Simulation summary

compound; case; method; remark; result
5-atom Co cluster on the clean buckled-dimer Si(100)-p(2×2) surface; most stable configuration found, no reaction with the surface; DFT-PBEsol; "the same calculation in r2SCAN+rVV10 missed its lab check; an atom lies within the surface; rests on an intact structure that is metastable against reacting with the surface; its magnetic state differs between methods"; "formation energy per metal atom (reference: bulk metal) 0.30 eV; mean adsorption energy per atom relative to free atoms (positive = exothermic) 5.52 eV"
clean α-MoO3(010) surface with an adsorbed Cu_5 cluster; most stable configuration found, no reaction with the surface; r2SCAN+rVV10; "this method missed its lab check; an atom lies within the surface"; "formation energy per metal atom (reference: bulk metal) 1.10 eV; mean adsorption energy per atom relative to free atoms (positive = exothermic) 3.04 eV; dissociation energy into adsorbed 3-atom and 2-atom clusters -0.31 eV"
supported Co_2 cluster on 1L PtSe2 (1T polytype); most stable configuration found, no reaction with the surface; r2SCAN+rVV10; "this method missed its lab check; rests on an intact structure that is metastable against reacting with the surface; the reference is hcp Co, though this method puts fcc lower"; formation energy per metal atom (reference: bulk metal) 2.45 eV
Ru_2 cluster adsorbed on the α-cristobalite SiO2(101) surface at a coverage of 4.9 single silanols/nm²; most stable configuration found, no reaction with the surface; r2SCAN+rVV10; "this method missed its lab check; rests on an intact structure that is metastable against reacting with the surface"; "formation energy per metal atom (reference: bulk metal) 4.63 eV; mean adsorption energy per atom relative to free atoms (positive = exothermic) 2.04 eV"
2-atom Ag cluster on the clean buckled-dimer Ge(100)-p(2×2) surface; most stable configuration found, no reaction with the surface; rev-vdW-DF2; the same calculation in r2SCAN+rVV10 missed its lab check; "formation energy per metal atom (reference: bulk metal) 0.55 eV; mean adsorption energy per atom relative to free atoms (positive = exothermic) 2.22 eV"
4-atom Rh cluster on a free-standing MoS2 monolayer with 1/16 of the top-layer S atoms removed; most stable configuration found, no reaction with the surface; rev-vdW-DF2; "the same calculation in r2SCAN+rVV10 missed its lab check; rests on an intact structure that is metastable against reacting with the surface"; "formation energy per metal atom (reference: bulk metal) 1.62 eV; mean adsorption energy per atom relative to free atoms (positive = exothermic) 4.49 eV"
palladium cluster (n = 5) on a bare TiN(111) substrate with an titanium-terminated surface; most stable configuration found, no reaction with the surface; r2SCAN+rVV10; "this method missed its lab check; a larger cell may hold a lower, longer shape; the slab's magnetism may be an artefact; this method wrongly makes the bulk metal magnetic"; formation energy per metal atom (reference: bulk metal) -0.76 eV
a 2-atom Mo cluster on bare monoclinic HfO2(-111); lowest form found, unreacted with the surface; rev-vdW-DF2; the same calculation in r2SCAN+rVV10 missed its lab check; "formation energy per metal atom (reference: bulk metal) 3.21 eV; mean adsorption energy per atom relative to free atoms (positive = exothermic) 3.55 eV"
Mo(110)-supported Pd6 cluster; most stable configuration found, no reaction with the surface; RPBE; "the same calculation in r2SCAN+rVV10 missed its lab check; this method wrongly makes the bulk metal magnetic"; formation energy per metal atom (reference: bulk metal) -0.74 eV
3-atom Ir cluster on the bare RuO2(110) surface; most stable configuration found, no reaction with the surface; RPBE; "the same calculation in r2SCAN+rVV10 missed its lab check; the slab's magnetism may be an artefact"; "formation energy per metal atom (reference: bulk metal) 2.24 eV; mean adsorption energy per atom relative to free atoms (positive = exothermic) 4.29 eV"
3-atom cobalt cluster adsorbed on the hydrogen-passivated Si0.5Ge0.5(100)-(2×1) surface (one H on every dimer atom); minimum-energy geometry found, adsorbate–surface reaction allowed; r2SCAN+rVV10; "this method missed its lab check; an atom lies within the surface; it reacts with the surface, and a lower structure may well be missing; its magnetic state differs between methods; the reference is hcp Co, though this method puts fcc lower"; formation energy per metal atom (reference: bulk metal) 1.31 eV
a 2-atom W cluster on monolayer MoTe2; lowest form found, unreacted with the surface; rev-vdW-DF2; "the same calculation in r2SCAN+rVV10 missed its lab check; rests on an intact structure that is metastable against reacting with the surface"; "formation energy per metal atom (reference: bulk metal) 5.13 eV; mean adsorption energy per atom relative to free atoms (positive = exothermic) 3.60 eV"